DFT results

Within HSE06+D3(BJ), WTaSe3Te (P3m1) is found to have an atomic volume of 20.7 Å^3/atom.